Mg at the Σ11 (113)[1-10] symmetric tilt grain boundary in bcc Mo, area per solute atom of 0.99 nm²
functional: PBEsol
remark: only its sign in r2SCAN was checked against measurements
Rice-Wang change in work of separation per solute atom, solute left in its as-cleaved position (negative if embrittling): -0.60 eV

baddeleyite (ZrO2), point defect W(Zr), charge +1, spin 1/2, about C1 symmetry, nucleus: O with 1 W at 2.02 Å and 2 Zr at 2.10 Å, 2.02 Å from the atom with the most spin
functional: DD-PBE0 on HSE06 geometries
a_iso(¹⁷O): 1.23 MHz
¹⁷O anisotropic hfi parameter (A∥ − a)/2: -3.36 MHz
¹⁷O quadrupole coupling constant: -2.49 MHz
local spin population from Voronoi analysis: 0.023 electrons

bimolecular gas-phase abstraction step F + Al(CH3)2Cl → Al(CH2)(CH3)Cl + HF
functional: ωB97X-D3(BJ)
q_Hirshfeld(Al) in product 1: 0.55 e
d(F–H) of the new bond in the second product: 0.93 Å
Mayer bond order of the new F-H bond in the second product: 0.97
Hirshfeld charge on F in the second product: -0.22 e

the reaction Si2H6* → 2 SiH3* on Co/Si-terminated CoSi(100) precovered with 3.2 Me-amd per nm², 1.56 nm² cell, Me-amd: N,N'-dimethylacetamidinate
functional: harmonic transition-state theory on r²SCAN+rVV10//rev-vdW-DF2
remark: the same calculation in rev-vdW-DF2 missed its lab check on clean surfaces' barriers; the layer has a lower arrangement that the search missed; the saddle has no imaginary mode on a rigid slab; the slab's lower magnetic state isn't used
log10 of the backward rate constant in site⁻¹ s⁻¹ at 300 °C and unit coverages: 4.1
decadic logarithm of the reactive sticking coefficient at 300 °C in the absence of blocking by the layer: 0.0

am-Ga2O3, H atom (neighbours Ga at 1.66 Å (which has 4 O), Ga at 2.15 Å (4 O); nearest O at 2.47 and 2.52 Å) at an O vacancy holding one H (charge 0; as H on metal; the missing O was bonded to 3 Ga; nearest metals Ga at 2.0 Å, Ga at 2.1 Å, Ga at 2.1 Å, Ga at 3.0 Å and Ga at 3.2 Å)
functional: HSE06 on r²SCAN geometries
remark: not checked against measurements; a learned potential made the glass; this form is never the stable one in HSE06
¹H isotropic hyperfine parameter a: 3.4 MHz
¹H HFCC (smallest-magnitude principal component): 2.0 MHz
¹H HFCC (intermediate-magnitude principal component): 2.3 MHz
¹H hyperfine coupling tensor principal component (largest in magnitude): 6.1 MHz

fluorine-on-oxygen substitutional defect in InGaZnO4 (amorphous), averaged over sites
functional: DD-PBE0
remark: a learned potential made the glass; not checked against measurements; some sites trap no further electrons; some of its traps are shallow in r2SCAN, and may ionise in a larger cell
transition level (+/-) below E_c: -0.45 eV

zinc-blende Ge0.5Si0.5 (F-43m), point defect Au(Si)
functional: DD-RSH-CAM
remark: unreliable, as a larger cell changes the relaxation energy greatly
Franck-Condon shift d_FC for capture of a hole by a center of charge -1: 0.12 eV

T-phase (P42/nmc) Hf0.5Zr0.5O2 (101) film with 2 layers of metal ions and vacuum on both sides, cations ordered in alternating Hf and Zr planes, 4 H2O added to each face of the 45 Å² surface cell, Miller indices for a 3.6 × 3.6 × 5.2 Å cell
functional: r²SCAN on r²SCAN+rVV10 geometries
remark: not checked against measurements; it may have no barrier to the lower form; only metastable
energy above the monoclinic bulk (space group P21/c), with H2O referenced to the free molecule at 0 K: -135.2 meV per cation

(0001)-oriented β-Si3N4 with surface concentrations of 6.0 × 10¹⁴ OH/cm² and 6.0 × 10¹⁴ NH/cm², C atom (bonded to H, O and 2 C) of intact adsorbed AlMe2(OiPr), 0.67 nm⁻² coverage
functional: PBEsol ΔSCF on r²SCAN+rVV10 geometries
remark: its lab check passed, but had no case like this; the surface is metastable, as it has a lower form
C 1s binding energy (referenced to the vacuum level of the adsorbate-free surface, calibrated to one measured line): 291.73 eV

gas-phase reaction Al(SiCl3)Cl2 → AlCl2 + SiCl3
functional: a collision-limit estimate on CCSD(T)//PBE0-D3(BJ)
remark: not checked against measurements
upper-bound log10 k(p→∞) at 200 °C, with k in s⁻¹: -13.5
upper-bound log10 k(p→∞) at 300 °C, with k in s⁻¹: -7.8
upper-bound log10 k(p→∞) at 400 °C, with k in s⁻¹: -3.8

amorphous oxide of In and Ga in the atomic ratio 2:1, O atom (neighbours Ga at 1.85 Å (which has 5 O), Ga at 2.05 Å (5 O), In at 2.18 Å (6 O), In at 2.29 Å (7 O)), quenched sample no. 4, free of defects, convolved with a 1 eV broadening function, energies calibrated on the observed peak of ZnO
functional: LAK with a full core hole on r²SCAN geometries
remark: not checked against measurements; a learned potential made the glass
O K-edge σ_abs at peak 1 of 2: 0.88 Mb
cross section at the 2nd of 2 maxima in the O K-edge NEXAFS: 1.00 Mb

amorphous In-Ga oxide (In:Ga = 1:1), O atom (bonded to 2 In and 1 Ga; 1.90 Å from the defect) at interstitial H (charge -1; as a hydroxyl; nearest metals Ga at 2.4 Å, In at 2.5 Å, In at 2.6 Å, Ga at 3.1 Å and In at 3.2 Å)
functional: r2SCAN
remark: such values missed their lab check; a learned potential made the glass; metals trap two of the electrons, and in HSE06 such forms are almost never as stable as charge +1; includes a lasting rearrangement of the glass; the sign means little, as η is near 1
oxygen-17 quadrupolar coupling C_Q: 3.67 MHz
electric-field-gradient (EFG) asymmetry η: 0.94

amorphous indium gallium zinc oxide with an atomic ratio of In:Ga:Zn = 4:1:1, O atom (bonded to 2 In, 1 Ga and 1 Zn at 1.94 to 2.43 Å), defect-free, melt-quenched sample 5
functional: r2SCAN
remark: such values missed their lab check; a learned potential made the glass
oxygen-17 quadrupolar coupling C_Q: -2.34 MHz
electric-field-gradient (EFG) asymmetry η: 0.37

WC (P-6m2), N trapped at a vacancy of C
functional: r2SCAN
remark: not checked against measurements
log₁₀(N_vac/N_host) for a trapped N fraction of 0.5 at T = 100 °C: -103.3
log₁₀(N_vac/N_host) for a trapped N fraction of 0.5 at T = 400 °C: -57.5
log₁₀(N_vac/N_host) for a trapped N fraction of 0.5 at T = 800 °C: -36.2

reaction H2O2 + Ti(OH)(OSiH3)3 → Ti(OH)(OOH)(OSiH3)2 + SiH3(OH) in aqueous solution, undissociated species, c = 1 mol/L, pure H2O as implicit solvent only
functional: PBE0-D3(BJ)/SMD//B3LYP-D4
remark: checked against only a few measurements
ΔG_rxn at 25 °C: 17.5 kJ/mol

excess hydrogen atom in a-TaC, mean across simulation cells, at the energetically most favorable site
functional: r2SCAN
remark: a learned potential made the glass
distance from H to the nearest host atom: 1.98 Å
hydrogen coordination number: 3.3